## clean W(110), WCl5 adsorbed on a full inhibitor layer of butanethiol (bound by BuSH → C4H9* + S* + ½ H2; 2.7 per nm²), less one molecule per cell,, 1.48 nm² supercell, gas pressure 10 Pa
transition-state theory on rev-vdW-DF2//r2SCAN+rVV10 results
remark: not checked against measurements; with estimated vibrations
log10 of the equilibrium fractional coverage by the intact molecule, ignoring reactions (400 °C): 0.0

## β-Si3N4(0001) with 6.0 OH/nm² and 6.0 NH/nm², bis(ethylcyclopentadienyl)ruthenium adsorbed on a full inhibitor layer of bis(dimethylamino)dimethylsilane (bound by SiMe2(NMe2)2 + H* → SiC4H12N* + C2H7N; 2.0 per nm²), less one molecule per cell,, 1.50 nm² supercell, gas pressure 10 Pa
transition-state theory on r2SCAN+rVV10 results
remark: not checked against measurements; the slab has a lower form; with estimated vibrations
log10 of the equilibrium fractional coverage by the intact molecule, ignoring reactions (250 °C): -4.1

## clean Ru(0001), Hf(NO3)4 adsorbed on a full inhibitor layer of butanethiol (bound by BuSH → C4H9S* + ½ H2; 5.7 per nm²), less one molecule per cell,, 1.57 nm² supercell, gas pressure 10 Pa
transition-state theory on rev-vdW-DF2//r2SCAN+rVV10 results
remark: not checked against measurements; the adsorbed precursor is ionized, so this holds only at about one per cell; with estimated vibrations
log10 of the equilibrium fractional coverage by the intact molecule, ignoring reactions (250 °C): -5.2

## bare C54-TiSi2(001), MoO2Cl2 adsorbed on a full inhibitor layer of acetylacetone (enol) (bound by Hacac → C5H7O2* + H*; 2.6 per nm²), 1.57 nm² cell, gas at 10 Pa
transition-state theory on r2SCAN+rVV10 results
remark: not checked against measurements; the adsorbed precursor is ionized, so this holds only at about one per cell; the slab has a lower form; with estimated vibrations
log10 of the equilibrium fractional coverage by the intact molecule, ignoring reactions (400 °C): -5.4

## amorphous SiO2 with 4.1 OH per 100 Å² of surface, tetrakis(dimethylamido)hafnium adsorbed on a full inhibitor layer of butyl(dimethylamino)dimethylsilane (bound by SiMe2(nBu)(NMe2) + H* → SiC6H15* + C2H7N; 2.1 per nm²), less one molecule per cell,, 1.45 nm² supercell, gas pressure 10 Pa
transition-state theory on HSE06-D3(BJ)//r2SCAN+rVV10 results
remark: not checked against measurements; one patch of a glass that a learned potential made; the slab has a lower form; with estimated vibrations
log10 of the equilibrium fractional coverage by the intact molecule, ignoring reactions (250 °C): -4.5

## amorphous HfO2 with 6.7 OH per nm², HfCl4 adsorbed on a full inhibitor layer of butylphosphonic acid (bound by BuPO3H2 + OH* → PC4H10O3* + H2O; 3.3 per nm²), 1.19 nm² cell, gas at 10 Pa
transition-state theory on ωB97M-V//r2SCAN+rVV10 results
remark: not checked against measurements; it binds more strongly between the inhibitors; one patch of a glass that a learned potential made; rates may be too high at low temperature; with estimated vibrations
log10 of the equilibrium fractional coverage by the intact molecule, ignoring reactions (250 °C): 0.0

## clean Cu(111), trichloro(cyclopentadienyl)hafnium adsorbed on a full inhibitor layer of acetylacetone (enol) (bound by Hacac → C5H7O2* + ½ H2; 2.7 per nm²), less one molecule per cell,, 1.48 nm² supercell, gas pressure 10 Pa
transition-state theory on r2SCAN+rVV10 results
remark: not checked against measurements; the inhibitors move aside, over an unknown barrier; with estimated vibrations
log10 of the equilibrium fractional coverage by the intact molecule, ignoring reactions (250 °C): -3.9

## amorphous Al2O3 with 7.2 OH per nm², carrying the product of O-H* + RuO4 → O-RuO3(OH)*, H2 adsorbed, 1.11 nm² supercell, gas pressure 10 Pa
transition-state theory on rev-vdW-DF2//r2SCAN+rVV10 results
remark: not checked against measurements; one patch of a glass that a learned potential made; the slab has a lower form
log10 of the equilibrium fractional coverage by the intact molecule, ignoring reactions (250 °C): -7.7

## bare Mo(110), Mo(CO)6 adsorbed on a full inhibitor layer of isopropanol (bound by iPrOH → C3H7O* + ½ H2; 3.9 per nm²), 1.54 nm² cell, gas at 10 Pa
transition-state theory on rev-vdW-DF2//r2SCAN+rVV10 results
remark: not checked against measurements; with estimated vibrations
log10 of the equilibrium fractional coverage by the intact molecule, ignoring reactions (250 °C): -11.0

## bare TiN(100), tetrakis(dimethylamido)zirconium adsorbed on a full inhibitor layer of aniline (bound by aniline → C6H6N* + ½ H2; 4.5 per nm²), less one molecule per cell,, 1.78 nm² cell, gas at 10 Pa
transition-state theory on optB88-vdW//r2SCAN+rVV10 results
remark: not checked against measurements; with estimated vibrations
log10 of the equilibrium fractional coverage by the intact molecule, ignoring reactions (250 °C): -6.4

## disordered RuO2 layer on Ru(0001), with 3.8 OH per nm² (a model of ruthenium's native oxide), butanethiol adsorbed, 1.57 nm² cell, gas at 10 Pa
transition-state theory on optB88-vdW//r2SCAN+rVV10 results
remark: not checked against measurements; its electronic state is in doubt; one patch of a glass that a learned potential made
log10 of the equilibrium fractional coverage by the intact molecule, ignoring reactions (250 °C): -0.1

## clean Co(0001), MoO2Cl2 adsorbed on a full inhibitor layer of (dimethylamino)trimethylsilane (bound by SiMe3(NMe2) → SiC5H14N* + ½ H2; 2.0 per nm²), 1.47 nm² supercell, gas pressure 10 Pa
transition-state theory on r2SCAN+rVV10 results
remark: not checked against measurements; with estimated vibrations
log10 of the equilibrium fractional coverage by the intact molecule, ignoring reactions (400 °C): 0.0

## amorphous WO3 with 4.1 OH per nm² (a model of tungsten's native oxide), MoO2Cl2 adsorbed on a full inhibitor layer of ethanol (bound by EtOH + OH* → C2H5O* + H2O; 3.4 per nm²), less one molecule per cell,, 1.46 nm² cell, gas at 10 Pa
transition-state theory on optB88-vdW//r2SCAN+rVV10 results
remark: not checked against measurements; one patch of a glass that a learned potential made; with estimated vibrations
log10 of the equilibrium fractional coverage by the intact molecule, ignoring reactions (400 °C): -8.2